Simulation summary

We ran r²SCAN+rVV10 on CsI5Th2 (P-1) and found that its share of the equilibrium shape on its main form of face is 61 % and its elongation of the equilibrium shape is 1.18.
When CsP2Si3 (Cmc2_1) is calculated with r²SCAN+rVV10, the share of the equilibrium shape on its main form of face is 61 %, the elongation of the equilibrium shape is 1.04 and the formation energy of a 5 nm particle is -0.199 eV per atom.